underdense amorphous InGaZnO4 of density 5.53 g/cm³, O atom (neighbours Ga at 1.82 Å (which has 4 O), Zn at 1.96 Å (4 O), In at 2.05 Å (5 O)), quenched sample no. 2, free of defects, convolved with a 1 eV broadening function, energies calibrated on the observed peak of ZnO | LAK with a full core hole on r²SCAN geometries (remark: such values missed their lab check; a learned potential made the glass) | onset of the O K-edge absorption (where the cross-section reaches 0.25 Mb): 532.24 eV | centroid of the O K-edge absorption (over 528 to 548 eV): 538.52 eV | peak energy of the O K-edge absorption (1st of 3 peaks): 535.1 eV | peak energy of the O K-edge absorption (2nd of 3 peaks): 538.2 eV | peak energy of the O K-edge absorption (3rd of 3 peaks): 545.3 eV
the gas-phase ion-pair formation e⁻ + Ru(Me-amd)(CO)2 → Ru(Me-amd)(CO)⁻ + CO⁺ + e⁻, Me-amd: N,N'-dimethylacetamidinato | B2GP-PLYP-D3(BJ)//ωB97X-D3(BJ) (remark: not checked against measurements) | thermochemical threshold energy at 0 K: 15.35 eV
ZnCl2(s) in Pna21, etch reaction ZnCl2(s) + 2 CH4(g) → Zn(CH3)2(g) + 2 HCl(g) | r²SCAN+rVV10 | overall reaction energy per atom removed: 4.73 eV
gaseous GaCpCl, name: chloro(cyclopentadienyl)gallium | ωB97M-V//ωB97X-D3(BJ) (remark: not checked against measurements) | adiabatic electron affinity (the anion is rearranged): 2.90 eV
gas-phase dissociative ionization e⁻ + GeMe2Br → GeMeBr⁺ + CH3 + 2 e⁻ | ωB97M-V//ωB97X-D3(BJ) (remark: not checked against measurements) | thermochemical threshold energy at 0 K: 10.34 eV
one tungsten atom replacing a host atom in the outermost atomic plane of the stepped (10-15) face of ruthenium | r²SCAN+rVV10 on rescaled rev-vdW-DF2 geometries (remark: the same calculation in rev-vdW-DF2 missed its lab check on pure metals) | substitution energy (W taken from solid W, Ru returned to solid Ru): 0.06 eV | segregation energy (from the like site 3.9 Å deep, negative if this site is favored): 0.37 eV
reaction SbHBr⁺(g) → SbBr⁺(g) + H(g) | ωB97M-V//ωB97X-D3(BJ) (remark: not checked against measurements) | dissociation energy at 0 K: 2.38 eV
H + Rb system (two neutral atoms in free space), lowest-energy electronic solution found, vs. two non-interacting atoms | scalar-relativistic PBE0 (remark: not checked against measurements) | interaction energy (0.6 Å apart): 62.91 eV | interaction energy (0.7 Å apart): 39.49 eV | interaction energy (0.8 Å apart): 25.61 eV | interaction energy (0.9 Å apart): 17.21 eV | interaction energy (1 Å apart): 12.00 eV | interaction energy (1.1 Å apart): 8.322 eV
otherwise H-covered Si(001) with a (2×1) reconstruction, reaction SiH3* + H* → SiH2* + H2(g) (elimination from an adsorbed fragment; the group's H leaves with the other site's H) at the two atoms of one dimer (Si-SiH3 and Si-H), A = 2.36 nm² per surface cell | transition-state theory on rev-vdW-DF2//r²SCAN+rVV10 (remark: not checked against measurements) | log10 of the rate constant of crossing the barrier in s⁻¹ (400 °C): -4.5 | log10 of the rate constant of crossing the barrier in s⁻¹ (600 °C): 0.0 | log10 of the rate constant of crossing the barrier in s⁻¹ (800 °C): 2.7 | log10 of the rate constant of crossing the barrier in s⁻¹ (1000 °C): 4.7
gaseous Si(nPr), name: propylsilicon | PBE0-D3(BJ)//ωB97X-D3(BJ) (remark: this method's mean absolute error is over its lab check's limit) | adiabatic electron affinity: 0.96 eV
formation of SiHN(C(CH3)(NCH(CH3)2))(CH(CH3)2)* and H* from SiH2N(C(CH3)(NCH(CH3)2))(CH(CH3)2)* on the (0001) surface of cobalt | rev-vdW-DF2 (remark: not checked against measurements) | reaction energy (each species adsorbed separately): -0.19 eV
gas-phase dissociative ionization e⁻ + Mo(dmae)2 → Mo(dmae)⁺ + dmae + 2 e⁻, dmae: 2-dimethylaminoethoxo | B2GP-PLYP-D3(BJ)//ωB97X-D3(BJ) (remark: not checked against measurements; a ground state's spin is unsure) | thermochemical threshold energy at 0 K: 10.62 eV
dissociation of adsorbed SiO into adsorbed O and Si on Ir(211) | RPBE//rev-vdW-DF2 (remark: the saddle has no imaginary mode on a rigid slab) | activation barrier from the adsorbed reactant: 1.33 eV | energy of the transition state relative to the gas-phase reactant: -2.00 eV
an isolated pair of neutral Ti and Nb atoms, lowest electronic state found, relative to the separate atoms | scalar-relativistic MP2 (remark: not checked against measurements) | interaction energy (0.35 Å apart): 4237.0 eV | interaction energy (0.4 Å apart): 2925.3 eV | interaction energy (0.45 Å apart): 2095.4 eV | interaction energy (0.5 Å apart): 1541.0 eV | interaction energy (0.6 Å apart): 878.4 eV | interaction energy (0.7 Å apart): 519.5 eV
amorphous Al2O3 with 7.2 OH per nm², reaction [C6H5N]H* + AlMe3 → [C6H5N]AlMe2* + CH4 (AlMe3 = trimethylaluminium) at a full inhibitor layer of aniline (bound by aniline + OH* → C6H6N* + H2O; 4.5 per nm²), 1.11 nm² cell, gas at 10 Pa | transition-state theory on optB88-vdW//r²SCAN+rVV10 (remark: not checked against measurements; one patch of a glass that a learned potential made; the slab has a lower form; with estimated vibrations) | log10 of the net rate per site in s⁻¹, ignoring competing reactions (150 °C): -23.1 | log10 of the net rate per site in s⁻¹, ignoring competing reactions (250 °C): -19.4 | log10 of the net rate per site in s⁻¹, ignoring competing reactions (350 °C): -16.8
RuF3 adsorbed on F-precovered (11.2 nm⁻²) Al-terminated RuAl(100), in-plane cell area 1.07 nm² | rev-vdW-DF2 (remark: this method missed its lab check on clean surfaces; the surface itself rearranges; the layer rearranges into a higher form than its reference, and a lower one may exist) | adsorption energy (negative if bound): -3.79 eV
one Cd atom on free-standing monolayer 1H-WSe2 with two Se vacancies, one in each face and as close as they can be, at the transition state for passing through | r²SCAN+rVV10 | distance from the sheet's mid-plane: 0.00 Å | Bader charge of Cd: 0.05 e | Hirshfeld moment of Cd: 0.00 μB | net spin moment: 0 μB | shortest Cd-W distance: 2.57 Å | deformation energy of the sheet: 4.36 eV
a vacancy of Ge in free-standing monolayer GeSe (puckered) | HSE06 (remark: such sites, shapes and spins missed their lab check) | net spin moment (charge +2): 0.0 μB | net spin moment (charge +1): 1 μB | net spin moment (charge 0): 0.0 μB | net spin moment (charge -1): 1 μB | net spin moment (charge -2): 0.0 μB
gas-phase reaction Pb(NMe2)4 → Pb(NMe2)3 + NMe2 | a collision-limit estimate on PBE0-D3(BJ) (remark: not checked against measurements) | log10 of an upper bound on the high-pressure rate constant in s⁻¹ (200 °C): 12.9
decomposition of chemisorbed or physisorbed AlHBr to surface-bound AlH and Br on Al/Sc-terminated Al3Sc(111) | rev-vdW-DF2 (remark: this method missed its lab check) | activation barrier from the adsorbed reactant: 0.23 eV
cubic Cu in Fm-3m, solute element Mo at the (100)-oriented free surface, on unreconstructed stepped (9 -1 1) with 11.4 Å terraces and step edges parallel to [011], one Mo every 7.6 Å along the step direction | RPBE on rescaled PBEsol geometries (remark: not checked against measurements; relaxed with another moment than this method's) | binding energy to the step (from its best terrace site to its best step site, positive if it gathers at steps): 0.36 eV | change in the step energy per length (on moving the Mo from the terrace to the step): -46 meV/Å | log10 of the ratio of its best step site's occupancy to its best terrace site's (dilute Boltzmann estimate at 25 °C): 6.1 | log10 of the ratio of its best step site's occupancy to its best terrace site's (dilute Boltzmann estimate at 200 °C): 3.9 | log10 of the ratio of its best step site's occupancy to its best terrace site's (dilute Boltzmann estimate at 400 °C): 2.7
ZrCuSn in Pnma, r2SCAN structure, axes b < a < c | PBEsol | ballistic conductance per area (across the (001) plane): 0.276 ×10¹⁵ S/m² | ballistic conductance per area (across the (100) plane): 0.436 ×10¹⁵ S/m² | ballistic conductance per area (across the (010) plane): 0.290 ×10¹⁵ S/m² | ballistic conductance per area (across the (110) plane): 0.347 ×10¹⁵ S/m² | ballistic conductance per area (across the (101) plane): 0.407 ×10¹⁵ S/m² | ballistic conductance per area (across the (011) plane): 0.290 ×10¹⁵ S/m²
β-Si3N4(0001) with NH2 and NH coverages of 6.0 and 6.0 nm⁻², band of the C-H stretch of CH3 bonded to N (the highest in wavenumber of 3 such; 3 modes per cell) at the reacting site after the step N-H* + Hf(NMe2)4 → N-Hf(NMe2)3* + HNMe2, in-plane cell area of 1.5 nm² | r²SCAN+rVV10 (remark: such values missed their lab check in r2SCAN+rVV10; the product may have lower forms) | harmonic wavenumber of the band's lowest mode: 3068 cm-1 | harmonic wavenumber of the band's highest mode: 3093 cm-1 | harmonic wavenumber (as seen by a field normal to the surface): 3082 cm-1 | harmonic wavenumber (as seen by a field parallel to the surface): 3076 cm-1
Cl + Kr system (two neutral atoms in free space), lowest-lying state found, taken as positive with the positive pole at Kr | scalar-relativistic r²SCAN | dipole moment (0.2 Å apart): -1.33 D | dipole moment (0.25 Å apart): -1.38 D | dipole moment (0.3 Å apart): -2.53 D | dipole moment (0.35 Å apart): -2.74 D | dipole moment (0.4 Å apart): -1.15 D | dipole moment (0.45 Å apart): -1.57 D
one Cl atom on free-standing monolayer h-BN with a divacancy, translocation transition state | HSE06-D3(BJ) on r²SCAN+rVV10 geometries (remark: bonds of the sheet break open) | net spin moment: 1 μB | calculated gap between the filled and empty levels at Γ (in a periodic sheet of 70 atoms): 1.05 eV
low quartz (SiO2), oxygen vacancy complexed with a carbon-on-silicon substitution, charge +2, atom: O with 1 C at 1.29 Å and 1 Si at 1.73 Å, 1.3 Å from the defect | r²SCAN ΔSCF (remark: such values missed their lab check; an unsure alignment) | core-level O 1s binding-energy shift (relative to the perfect crystal): 3.61 eV | initial-state part of the O 1s shift (relative to the perfect crystal): 3.70 eV
electron-impact fragmentation of C2H3Cl gas into the cation C2H3⁺ and the atomic anion Cl⁻, parent molecule: chloroethylene | PBE0-D3(BJ)//ωB97X-D3(BJ) (remark: not checked against measurements) | thermochemical threshold energy at 0 K: 9.21 eV
clean TiN(100) surface, reaction [CH3O]* + Ru(EtCp)(dmpd) → dmpd* + [CH3O]Ru(EtCp) (Ru(EtCp)(dmpd) = (2,4-dimethylpentadienyl)(ethylcyclopentadienyl)ruthenium) at a full inhibitor layer of trimethoxy(propyl)silane (bound by Si(nPr)(OMe)3 → SiC5H13O2* + CH3O*; 1.7 per nm²), 10 Pa gas pressure, 1.78 nm² cell | transition-state theory on r²SCAN+rVV10 (remark: not checked against measurements; from a constrained structure, not a true saddle; its electronic state is in doubt; the final products' energy is unknown; with estimated vibrations) | log10 of the net rate per site in s⁻¹, ignoring competing reactions (150 °C): -54.5 | log10 of the net rate per site in s⁻¹, ignoring competing reactions (250 °C): -44.4 | log10 of the net rate per site in s⁻¹, ignoring competing reactions (350 °C): -37.5
a-In–Ga–Zn–O with cation ratio In:Ga:Zn = 1:3:6, Zn atom (bonded to 4 O at 1.88 to 2.12 Å), defect-free quenched configuration #2 | LAK on r²SCAN geometries (remark: such values missed their lab check; a learned potential made the glass; the sign means little, as η is near 1) | quadrupole coupling C_Q of ⁶⁷Zn: -27.8 MHz
a regular Ga-O bond near the interface of amorphous Al2O3 on amorphous In3GaZn2O8, 0.4 Å into the amorphous Al2O3 from interface 1, total charge 0, reaction: Ga-O + HF → Ga-F + H-O | r²SCAN+rVV10 (remark: one path at one site in one model; not checked against measurements) | forward barrier: 0.24 eV
N_2O≡Si dangling bond near the Si(001)/Si4O5N2 interface, 1.9 Å deep in a-Si4O5N2, measured from interface 1 | HISS (remark: one site in one model; shallow levels aren't counted) | stable charge with the Fermi level at the VBM of Si: 1 e | stable charge with the Fermi level at the CBM of Si: 0.00 e
amorphous TiO2 with 4.1×10¹⁴ OH/cm², acetic acid adsorbed, A = 1.46 nm² per cell | optB88-vdW//r²SCAN+rVV10 (remark: not checked against measurements; one patch of a glass that a learned potential made) | molecular adsorption energy (negative if bound): -1.28 eV